Computed values

Task: estimate the WC result for Ta4VFe5 [P4/mmm] (remark: doubtful).
Answer: net magnetic moment 0.46 μB per atom